Formula, Symmetry, System, Method, Remark, Result
Al7InN8, Cm, "rhenium-for-aluminum substitution, chemically ordered alloy, 4b site, 4 N neighbors, mean bond length 1.90 Å", DD-RSH-CAM, -, "zero-phonon line (ZPL) for hole capture at q = +1 2.73 eV; lattice reorganization energy λ (h⁺ capture, initial q = +1) 0.70 eV; average vibrational quantum for hole capture by a center of charge +1 78 meV; lower bound to the Huang-Rhys S factor for hole capture at a centre in charge state +1 9.0; classical activation energy for non-radiative capture of a hole by the defect with charge +1 1.46 eV; luminescence peak if a centre of charge +1 captures a hole radiatively 2.03 eV"
Al8SbAs7, F-43m, "boron-for-antimony substitution, ordered phase of the alloy", DD-RSH-CAM, may be too deep, "E_ZPL (electron capture, initial charge -1) 1.09 eV"